Computed values

| Formula | Symmetry | System | Functional | Remark | Result |
|---|---|---|---|---|---|
| β-N4Si3 | - | B(Si)–H(i) complex, charge -1, spin 1/2, about C1 symmetry, nucleus: N with 3 Si at 1.73 to 1.76 Å, 2.46 Å from the atom with the most spin | HSE | this charge is never the stable one | isotropic hyperfine parameter A_iso of ¹⁴N 4.66 MHz; dipolar hyperfine coupling T of ¹⁴N (A∥ = A_iso + 2T) 2.48 MHz; CQ(¹⁴N) -2.33 MHz; η 0.08; site spin magnetisation (Voronoi-cell integration) 0.040 electrons; s-orbital spin population in the atom's PAW sphere 0.002 electrons |
| sinoite (N2OSi2) | - | Sb(Si), charge 0, spin 1/2, about C1 symmetry, nucleus: N with 2 Si at 1.69 Å and 1 Sb at 2.02 Å, 2.02 Å from the atom with the most spin | r2SCAN on HSE06 geometries | in a test radical the isotropic part was over 25% off the all-electron value | isotropic hyperfine parameter A_iso of ¹⁴N 57.3 MHz; dipolar hyperfine coupling T of ¹⁴N (A∥ = A_iso + 2T) 11.9 MHz |
| low quartz (O2Si) | - | Mg(Si)–N(O) complex, charge +2, spin 1/2, about C1 symmetry, nucleus: N with 2 O at 1.31 to 1.47 Å, part of the defect and with the most spin | DD-PBE0 on HSE06 geometries | - | isotropic hyperfine parameter A_iso of ¹⁴N 51.2 MHz; dipolar hyperfine coupling T of ¹⁴N (A∥ = A_iso + 2T) 48.5 MHz; CQ(¹⁴N) 5.83 MHz; site spin magnetisation (Voronoi-cell integration) 0.796 electrons |
| α-GaN | - | Va(Ga)–F(i) complex, charge +1, spin 3/2, about C3v symmetry, nucleus: N with 4 Ga at 1.94 to 1.96 Å, 2.95 Å from the atom with the most spin, mean of 6 alike | DD-PBE0 on HSE06 geometries | a state with opposed spins is lower; the ground state is unsure | isotropic hyperfine parameter A_iso of ¹⁴N 1.52 MHz; dipolar hyperfine coupling T of ¹⁴N (A∥ = A_iso + 2T) 0.73 MHz; CQ(¹⁴N) 0.08 MHz; site spin magnetisation (Voronoi-cell integration) 0.038 electrons |
| BN | F-43m | interstitial H, charge 0, spin 1/2, about C3v symmetry, nucleus: N with 4 B at 1.51 to 1.57 Å, 1.51 Å from the atom with the most spin, mean of 3 alike | r2SCAN on HSE06 geometries | in a test radical the isotropic part was over 25% off the all-electron value | isotropic hyperfine parameter A_iso of ¹⁴N -3.20 MHz; dipolar hyperfine coupling T of ¹⁴N (A∥ = A_iso + 2T) 1.48 MHz |
| wurtzite AlN | P63mc, hexagonal | H(i)–H(i) complex, charge -1, spin 1/2, about C3v symmetry, nucleus: N with 4 Al at 1.88 to 1.90 Å, 2.36 Å from the atom with the most spin, mean of 3 alike | r2SCAN on HSE06 geometries | this charge is never the stable one; in a test radical the isotropic part was over 25% off the all-electron value | isotropic hyperfine parameter A_iso of ¹⁴N 7.47 MHz; dipolar hyperfine coupling T of ¹⁴N (A∥ = A_iso + 2T) 2.65 MHz |
| monoclinic HfO2 | P21/c | N on O's site next to N on O's site, charge +1, spin 1/2, on the O site with 3 Hf at a mean 2.08 Å and the O site with 3 Hf at a mean 2.08 Å, about C1 symmetry, nucleus: N with 1 N at 1.36 Å and 2 Hf at 2.10 to 2.19 Å, part of the defect and with the most spin | HSE | - | isotropic hyperfine parameter A_iso of ¹⁴N 25.5 MHz; dipolar hyperfine coupling T of ¹⁴N (A∥ = A_iso + 2T) 30.5 MHz; CQ(¹⁴N) -4.50 MHz; η 0.20; site spin magnetisation (Voronoi-cell integration) 0.607 electrons; s-orbital spin population in the atom's PAW sphere 0.016 electrons |
| rutile O2Sn | - | N(O), charge +1, spin 1, about Cs symmetry, nucleus: N with 3 Sn at 2.14 to 2.43 Å, part of the defect and with the most spin | HSE | this charge is never the stable one | isotropic hyperfine parameter A_iso of ¹⁴N 17.8 MHz; dipolar hyperfine coupling T of ¹⁴N (A∥ = A_iso + 2T) -19.9 MHz; CQ(¹⁴N) -5.18 MHz; η 0.23; site spin magnetisation (Voronoi-cell integration) 1.670 electrons; s-orbital spin population in the atom's PAW sphere 0.034 electrons |
| monoclinic Ga2O3 | - | N(O)–Va(O) complex, charge +2, spin 1/2, on the O site with 4 Ga at a mean 2.01 Å and the O site with 3 Ga at a mean 1.87 Å, about C1 symmetry, nucleus: N with 3 Ga at 1.89 to 1.93 Å, part of the defect and with the most spin | HSE | - | isotropic hyperfine parameter A_iso of ¹⁴N 37.3 MHz; dipolar hyperfine coupling T of ¹⁴N (A∥ = A_iso + 2T) 41.2 MHz; CQ(¹⁴N) 4.01 MHz; η 0.20; site spin magnetisation (Voronoi-cell integration) 0.879 electrons; s-orbital spin population in the atom's PAW sphere 0.024 electrons |
| HfSiO4 | I41/amd | N on O's site, charge +3, spin 1, about C1 symmetry, nucleus: N with 1 O at 1.29 Å and 2 Hf at 2.52 to 2.89 Å, part of the defect and with the most spin | PBEsol on HSE06 geometries | this charge is never the stable one; a lower, rearranged state exists | isotropic hyperfine parameter A_iso of ¹⁴N 20.3 MHz; dipolar hyperfine coupling T of ¹⁴N (A∥ = A_iso + 2T) -19.6 MHz; CQ(¹⁴N) 2.71 MHz; site spin magnetisation (Voronoi-cell integration) 1.387 electrons |